HSE06-D3(BJ)//r2SCAN+rVV10 gives the reaction O-H* + MoOCl4 → O-MoCl4(OH)* on methylated amorphous SiO2 with 2.8 × 10¹⁴ Si-CH3/cm² and 1.4 × 10¹⁴ OH/cm² (SiOCH model) (1.45 nm² cell) (remark: r2SCAN+rVV10 missed its lab check on barriers; one patch of a glass that a learned potential made; the slab may have a lower form) a transition-state energy relative to the adsorbed state of 1.57 eV and a transition-state level, with the zero of energy at the separated reactants of 0.67 eV.
rev-vdW-DF2//r2SCAN+rVV10 gives the reaction CH3* + H* → CH4(g) (recombinative desorption) at two bonded surface atoms (Ga-CH3 and N-H) on (10-10)-oriented GaN with an otherwise clean surface and +3.0% in-plane biaxial strain (1.40 nm² cell) (remark: r2SCAN+rVV10 missed its lab check on barriers) an Ea of 2.28 eV and a reverse barrier height with respect to the products in their adsorbed state of 1.02 eV.